Calculated properties

LDA run on Y2In5N7 (space group R-3m) finished: mean electron effective mass = 0.13 m_e
r2SCAN run on AlB2-type zirconium diboride, +1.2% uniaxial strain parallel to [11-20] finished: lowest optical phonon at the zone centre (negative if imaginary) = 446.0 cm⁻¹
PBEsol run on Y2GaAlN4 (space group #8) finished: formation energy = -1.14 eV/atom
GFN1-xTB (tight binding) run on W2MoReS8 (space group #156) (remark: doubtful: it relaxed to a cell whose proportions differ from the given one's by over 8%) finished: computed band gap = 0.00 eV
PBE+D4 run on ordered AlP0.5As0.5 (space group #160), -2.4% equibiaxial strain in (11-20) finished: energy relative to the unstrained cell = 13.03 meV/atom, mean in-plane stress, positive in tension = -4.091 GPa
PBEsol run on beta-brass (CuZn) finished: density = 8.662 g/cm³, mean distance to the nearest neighbour = 2.523 Å, lattice constant a = 2.913 Å, shortest distance from Cu to another atom = 2.523 Å; vs measured: density = 8.32 g/cm³ (zhanghengite, calculated from X-ray cell), a = 2.95 Å (β' (β-brass), CsCl type, 298 K)
rSCAN run on Sn2ZnO3 (space group #35) finished: computed band gap = 0.97 eV
rSCAN run on Ba2ScNbO6 (space group #123) (remark: doubtful: it includes the strain energy of another functional's geometry) finished: formation energy = -3.35 eV/atom
PW91 run on CoNi2Al6 (space group #139) finished: volume = 15.2 Å³/atom
SevenNet-0 (machine-learned potential) run on ZrSi4Ge5 (space group #119) finished: lowest optical phonon at the zone centre (negative if imaginary) = 13.63 cm⁻¹
r2SCAN run on SiGe5N8 (space group Pm), +1.5% uniaxial strain along [001] finished: volume = 12.1 Å³/atom
PBE run on Pb2TiTaO6 (space group #123), +0.5% uniaxial strain parallel to [100] finished: density of states within about 0.2 eV of the Fermi level = 0.304 states/eV per atom, spin polarisation near the Fermi level = 29.14 %, energy relative to the unstrained cell = 0.264 meV/atom, uniaxial stress, positive in tension = 1.263 GPa
r2SCAN run on LaTaO4 (space group P2/c) finished: computed band gap = 4.44 eV
PBE run on SrPbTi2O6 (space group #25), +1.2% uniaxial strain parallel to [010] finished: lattice constant a = 3.818 Å, lattice constant b = 7.771 Å, lattice constant c = 4.649 Å, density = 5.858 g/cm³, mean distance to the nearest neighbour = 2.000 Å, shortest distance from Ti to its first shell of neighbours = 1.759 Å
HSE06@PBE run on SrGe2O5 (space group P-1) finished: computed band gap = 4.21 eV
LDA run on CaZrC4 (space group #2), +2.4% equibiaxial strain in (001) (remark: doubtful: it includes the strain energy of another functional's geometry) finished: energy relative to the unstrained cell = 10.70 meV/atom